Simulation summary

HISS + transition-state theory with r2SCAN prefactors gives an O vacancy holding one H in amorphous In-Ta oxide (In:Ta = 5:1) (mean over sites) (remark: a learned potential made the glass; not checked against measurements; in r2SCAN it would probably ionise first at some sites) a log10 of the rate in Hz at 100 °C for the lowest-barrier hop that takes H off a metal and into a hydroxyl, charge +1 of -4.5, a log10 of the rate in Hz at 250 °C for the lowest-barrier hop that takes H off a metal and into a hydroxyl, charge +1 of 0.5 and a log10 of the rate in Hz at 400 °C for the lowest-barrier hop that takes H off a metal and into a hydroxyl, charge +1 of 3.4.

HSE06 (relaxed in HSE06) + transition-state theory with r2SCAN prefactors gives interstitial O in amorphous In-Zn oxide (In:Zn = 1:5) (mean over sites) (remark: a learned potential made the glass; not checked against measurements; it may sooner change its charge at most sites; a lower hop is often missed) a log10 of the lowest-barrier hop rate per second, charge -2, spare oxide ion moving on, at 100 °C of -2.6, a log10 of the lowest-barrier hop rate per second, charge -2, spare oxide ion moving on, at 250 °C of 1.9 and a log10 of the lowest-barrier hop rate per second, charge -2, spare oxide ion moving on, at 400 °C of 4.4.

HSE06 + transition-state theory with r2SCAN prefactors predicts that interstitial H in amorphous In-Sn-Zn oxide (In:Sn:Zn = 1:1:1) (mean over sites) (remark: a learned potential made the glass; not checked against measurements; leaves out hops that are too fast for the theory, which lowers the mean) has a log10(k/s⁻¹) for the lowest-barrier proton transfer between O atoms at 100 °C, q = +1 of 4.2, a log10(k/s⁻¹) for the lowest-barrier proton transfer between O atoms at 250 °C, q = +1 of 6.8 and a log10(k/s⁻¹) for the lowest-barrier proton transfer between O atoms at 400 °C, q = +1 of 8.2.

HISS + transition-state theory with r2SCAN prefactors predicts that H interstitial in amorphous Ga-Sn-Zn-O (Ga:Sn:Zn = 1:2:4) (mean over sites) (remark: a learned potential made the glass; not checked against measurements) has a log10(k/s⁻¹) for the lowest-barrier proton transfer between O atoms at 100 °C, q = +1 of 3.2, a log10(k/s⁻¹) for the lowest-barrier proton transfer between O atoms at 250 °C, q = +1 of 6.0 and a log10(k/s⁻¹) for the lowest-barrier proton transfer between O atoms at 400 °C, q = +1 of 7.6.

HSE06 + transition-state theory with r2SCAN prefactors predicts that (N2)_i in amorphous In–Ga–Zn–O (In:Ga:Zn = 10:1:1) (mean over sites beside voids) (remark: a learned potential made the glass; not checked against measurements; a lower hop is often missed; one hop doesn't show how mobile it is) has a log₁₀(k/s⁻¹) of the lowest-barrier N2 migration hop at 100 °C, q = 0 of -5.2, a log₁₀(k/s⁻¹) of the lowest-barrier N2 migration hop at 250 °C, q = 0 of -0.1 and a log₁₀(k/s⁻¹) of the lowest-barrier N2 migration hop at 400 °C, q = 0 of 2.7.

r2SCAN + transition-state theory predicts that interstitial Cl in amorphous In-Ga-O with an In/Ga atomic ratio of 1/1 (mean over sites) (remark: a learned potential made the glass; not checked against measurements; a lower hop is often missed; one hop doesn't show how mobile it is) has a log₁₀ of the minimum-barrier Cl site-to-site hop rate (per s), charge -1, at 100 °C of -5.0, a log₁₀ of the minimum-barrier Cl site-to-site hop rate (per s), charge -1, at 250 °C of 0.2 and a log₁₀ of the minimum-barrier Cl site-to-site hop rate (per s), charge -1, at 400 °C of 3.1.

HISS + transition-state theory with r2SCAN prefactors gives interstitial F in amorphous InGaZnO4 of low density (4.75 g/cm³) (mean over sites) (remark: a learned potential made the glass; not checked against measurements; a lower hop is often missed; one hop doesn't show how mobile it is; leaves out hops that are too fast for the theory, which lowers the mean) a log₁₀ of the minimum-barrier F site-to-site hop rate (per s), charge -1, at 100 °C of -0.2, a log₁₀ of the minimum-barrier F site-to-site hop rate (per s), charge -1, at 250 °C of 3.5 and a log₁₀ of the minimum-barrier F site-to-site hop rate (per s), charge -1, at 400 °C of 5.6.

HSE06 + transition-state theory with r2SCAN prefactors predicts that interstitial H in amorphous In-Ti-O with an In/Ti atomic ratio of 5/1 (mean over sites) (remark: a learned potential made the glass; not checked against measurements; only 5 of 18 sites gave a value) has a log10 of the rate in Hz at 100 °C for the lowest-barrier hop that takes H off a metal and into a hydroxyl, charge -1 of 3.1, a log10 of the rate in Hz at 250 °C for the lowest-barrier hop that takes H off a metal and into a hydroxyl, charge -1 of 6.0 and a log10 of the rate in Hz at 400 °C for the lowest-barrier hop that takes H off a metal and into a hydroxyl, charge -1 of 7.7.

DD-PBE0 + transition-state theory with r2SCAN prefactors predicts that interstitial N2 in amorphous In-Zn-O (In:Zn = 1:1) (mean over sites beside voids) (remark: a learned potential made the glass; not checked against measurements; a lower hop is often missed; one hop doesn't show how mobile it is) has a log₁₀(k/s⁻¹) of the lowest-barrier N2 migration hop at 100 °C, q = 0 of -8.7, a log₁₀(k/s⁻¹) of the lowest-barrier N2 migration hop at 250 °C, q = 0 of -2.4 and a log₁₀(k/s⁻¹) of the lowest-barrier N2 migration hop at 400 °C, q = 0 of 1.0.

DD-PBE0 + transition-state theory with r2SCAN prefactors predicts that O interstitial in amorphous In-Ga-Zn-O (In:Ga:Zn = 2:3:1) (mean over sites) (remark: a learned potential made the glass; not checked against measurements; it may sooner change its charge at some sites; a lower hop is often missed) has a log10 of the lowest-barrier hop rate per second, charge -2, spare oxide ion moving on, at 100 °C of 1.3, a log10 of the lowest-barrier hop rate per second, charge -2, spare oxide ion moving on, at 250 °C of 4.6 and a log10 of the lowest-barrier hop rate per second, charge -2, spare oxide ion moving on, at 400 °C of 6.4.

r2SCAN + transition-state theory gives single hydrogen atom at an oxygen vacancy site in amorphous In-Ga-Sn oxide, cation ratio In:Ga:Sn = 4:1:1 (mean over sites) (remark: a learned potential made the glass; not checked against measurements; in r2SCAN it would probably ionise first at some sites) a log10 of the rate in Hz at 100 °C for the lowest-barrier hop that takes H off a metal and into a hydroxyl, charge +1 of 0.5, a log10 of the rate in Hz at 250 °C for the lowest-barrier hop that takes H off a metal and into a hydroxyl, charge +1 of 4.1 and a log10 of the rate in Hz at 400 °C for the lowest-barrier hop that takes H off a metal and into a hydroxyl, charge +1 of 6.1.

DD-PBE0 + transition-state theory with r2SCAN prefactors predicts that oxygen vacancy (V_O) in amorphous indium gallium zinc oxide with In:Ga:Zn = 1:4:1 (mean over sites) (remark: a learned potential made the glass; not checked against measurements) has a log10(k/s⁻¹) for the lowest-barrier vacancy jump at 100 °C, q = +2 of 3.8, a log10(k/s⁻¹) for the lowest-barrier vacancy jump at 250 °C, q = +2 of 6.5 and a log10(k/s⁻¹) for the lowest-barrier vacancy jump at 400 °C, q = +2 of 8.0.

r2SCAN + transition-state theory gives interstitial H2 in amorphous In-Zn-O (In:Zn = 1:3) (mean over sites beside voids) (remark: a learned potential made the glass; not checked against measurements) a log₁₀(k/s⁻¹) of the lowest-barrier H2 migration hop at 100 °C, q = 0 of 0.3.

DD-PBE0 + transition-state theory with r2SCAN prefactors gives an O vacancy decorated with a single H in a-In-Ga-Sn-Zn-O (In:Ga:Sn:Zn = 2:1:1:2) (mean over sites) (remark: a learned potential made the glass; not checked against measurements; in r2SCAN it would probably ionise first at some sites) a log10 of the rate in Hz at 100 °C for the lowest-barrier hop that takes H off a metal and into a hydroxyl, charge +1 of -3.6, a log10 of the rate in Hz at 250 °C for the lowest-barrier hop that takes H off a metal and into a hydroxyl, charge +1 of 1.1 and a log10 of the rate in Hz at 400 °C for the lowest-barrier hop that takes H off a metal and into a hydroxyl, charge +1 of 3.8.

HISS + transition-state theory with r2SCAN prefactors predicts that interstitial O in amorphous In-Zn-O with an In/Zn atomic ratio of 1/2 (mean over sites) (remark: a learned potential made the glass; not checked against measurements; it may sooner change its charge at some sites; a lower hop is often missed) has a log10 of the lowest-barrier hop rate per second, charge -2, spare oxide ion moving on, at 100 °C of 1.5, a log10 of the lowest-barrier hop rate per second, charge -2, spare oxide ion moving on, at 250 °C of 4.9 and a log10 of the lowest-barrier hop rate per second, charge -2, spare oxide ion moving on, at 400 °C of 6.8.

HSE06 + transition-state theory with r2SCAN prefactors gives (N2)_i in amorphous In–Ga–Zn–O (In:Ga:Zn = 4:2:3) (mean over sites beside voids) (remark: a learned potential made the glass; not checked against measurements; a lower hop is often missed; one hop doesn't show how mobile it is) a log₁₀(k/s⁻¹) of the lowest-barrier N2 migration hop at 100 °C, q = 0 of -13.4, a log₁₀(k/s⁻¹) of the lowest-barrier N2 migration hop at 250 °C, q = 0 of -6.0 and a log₁₀(k/s⁻¹) of the lowest-barrier N2 migration hop at 400 °C, q = 0 of -1.9.